Crystal	Symmetry	Theory	Volume [Å³ per atom]
Ga6AsSb5	Cm, No. 8	PBE+D3	28.6